First-principles data

With HSE06, we obtain for F substituting for O in hafnon (hafnium orthosilicate) (ground-state structure at each charge state q) (remark: not checked against measurements) an algebraically smallest eigenvalue of Pij, the elastic dipole tensor, in the +1 charge state with EF at the valence-band edge (positive if the crystal expands) of -1.3 eV, an elastic dipole P_mid (intermediate eigenvalue, positive for outward expansion of the crystal), charge +1, EF = VBM of 1.5 eV and a maximum eigenvalue of the elastic dipole tensor Pij for q = +1 and EF = E_VBM (positive = expansive) of 5.1 eV.
Calculations on Si on the N site in beta-silicon nitride (ground-state structure at each charge state q) with r2SCAN (remark: the supercell may bias an open shell's anisotropy; not checked against measurements) yield an algebraically smallest eigenvalue of Pij, the elastic dipole tensor, in the +2 charge state with EF at the valence-band edge (positive if the crystal expands) of 3.9 eV, an elastic dipole P_mid (intermediate eigenvalue, positive for outward expansion of the crystal), charge +2, EF = VBM of 29.0 eV and a maximum eigenvalue of the elastic dipole tensor Pij for q = +2 and EF = E_VBM (positive = expansive) of 35.9 eV.
Calculations on B on C's site next to interstitial F in 4H-SiC [P63mc] (in its lowest form at each charge) with DD-r2SCAN (remark: not checked against measurements) yield an algebraically smallest eigenvalue of Pij, the elastic dipole tensor, in the +2 charge state with EF at the valence-band edge (positive if the crystal expands) of 5.2 eV, an elastic dipole P_mid (intermediate eigenvalue, positive for outward expansion of the crystal), charge +2, EF = VBM of 22.8 eV and a maximum eigenvalue of the elastic dipole tensor Pij for q = +2 and EF = E_VBM (positive = expansive) of 30.2 eV.
Calculations on Mn substituting for Sn in tetragonal rutile stannic oxide (ground-state structure at each charge state q) with r2SCAN (remark: the supercell may bias an open shell's anisotropy; not checked against measurements) yield a lowest principal value of the force dipole tensor at defect charge q = 0 (positive when it dilates the crystal) of -14.0 eV, an intermediate eigenvalue of the elastic dipole tensor in charge state 0 (positive for lattice expansion) of -11.2 eV and a highest principal component of the elastic dipole tensor, P_max (charge state 0, positive for expansion of the host) of -9.6 eV.
Calculations on the complex formed by Al substituting for Ga and N substituting for O in monoclinic IGZO [P2/m] (cation-ordered structure, lowest-energy configuration for each charge state) with HSE06 (remark: the pair may not be bound; not checked against measurements) yield an algebraically smallest eigenvalue of Pij, the elastic dipole tensor, in the -1 charge state with EF at the valence-band edge (positive if the crystal expands) of -3.0 eV, an elastic dipole P_mid (intermediate eigenvalue, positive for outward expansion of the crystal), charge -1, EF = VBM of -2.0 eV and a maximum eigenvalue of the elastic dipole tensor Pij for q = -1 and EF = E_VBM (positive = expansive) of 0.0 eV.
With HSE06, we obtain for the complex formed by N substituting for O and an interstitial Cu atom in monoclinic hafnium dioxide (ground-state structure at each charge state q) (remark: not checked against measurements) an algebraically smallest eigenvalue of Pij, the elastic dipole tensor, in the +2 charge state with EF at the valence-band edge (positive if the crystal expands) of 3.4 eV, an elastic dipole P_mid (intermediate eigenvalue, positive for outward expansion of the crystal), charge +2, EF = VBM of 10.3 eV and a maximum eigenvalue of the elastic dipole tensor Pij for q = +2 and EF = E_VBM (positive = expansive) of 15.6 eV.
Calculations on Hg substituting for In in bixbyite indium sesquioxide [Ia-3] (ground-state structure at each charge state q) with r2SCAN (remark: not checked against measurements) yield an algebraically smallest eigenvalue of Pij, the elastic dipole tensor, in the +1 charge state with EF at the valence-band edge (positive if the crystal expands) of -0.5 eV, an elastic dipole P_mid (intermediate eigenvalue, positive for outward expansion of the crystal), charge +1, EF = VBM of 4.6 eV and a maximum eigenvalue of the elastic dipole tensor Pij for q = +1 and EF = E_VBM (positive = expansive) of 8.2 eV.
Calculations on the complex formed by Ga substituting for B and a B vacancy in zinc blende boron nitride (lowest-energy structure on the migration pathway) with r2SCAN (remark: not checked against measurements) yield an algebraically smallest eigenvalue of Pij, the elastic dipole tensor, in the -3 charge state with EF at the valence-band edge (positive if the crystal expands) of 23.9 eV, an elastic dipole P_mid (intermediate eigenvalue, positive for outward expansion of the crystal), charge -3, EF = VBM of 34.7 eV and a maximum eigenvalue of the elastic dipole tensor Pij for q = -3 and EF = E_VBM (positive = expansive) of 38.8 eV.
Calculations on Al on Mg's site next to interstitial H in MgO [Fm-3m] (in its lowest form at each charge) with HSE06 (remark: not checked against measurements) yield a lowest principal value of the force dipole tensor at defect charge q = 0 (positive when it dilates the crystal) of 4.0 eV, an intermediate eigenvalue of the elastic dipole tensor in charge state 0 (positive for lattice expansion) of 5.6 eV and a highest principal component of the elastic dipole tensor, P_max (charge state 0, positive for expansion of the host) of 11.6 eV.
Calculations on Zr substituting for Ni in CaF2-type nickel disilicide with r2SCAN (remark: not checked against measurements) yield a P_min, lowest principal value of the elastic dipole tensor Pij (P > 0 for expansion) of 19.5 eV, a second-largest principal component of the elastic dipole tensor (positive if the defect expands the lattice) of 24.9 eV and a largest principal value of the elastic dipole tensor (positive for lattice expansion) of 24.9 eV.
Calculations on Sn substituting for Si in orthorhombic disilicon dinitride oxide [Cmc21] (ground-state structure at each charge state q) with DD-r2SCAN (remark: a doubtful state; not checked against measurements) yield an algebraically smallest eigenvalue of Pij, the elastic dipole tensor, in the -2 charge state with EF at the valence-band edge (positive if the crystal expands) of 9.4 eV, an elastic dipole P_mid (intermediate eigenvalue, positive for outward expansion of the crystal), charge -2, EF = VBM of 17.8 eV and a maximum eigenvalue of the elastic dipole tensor Pij for q = -2 and EF = E_VBM (positive = expansive) of 23.0 eV.
With DD-r2SCAN, we obtain for Y substituting for Zr in monoclinic zirconium oxide [P21/c] (ground-state structure at each charge state q) (remark: not checked against measurements) an algebraically smallest eigenvalue of Pij, the elastic dipole tensor, in the -1 charge state with EF at the valence-band edge (positive if the crystal expands) of 5.8 eV, an elastic dipole P_mid (intermediate eigenvalue, positive for outward expansion of the crystal), charge -1, EF = VBM of 8.5 eV and a maximum eigenvalue of the elastic dipole tensor Pij for q = -1 and EF = E_VBM (positive = expansive) of 12.5 eV.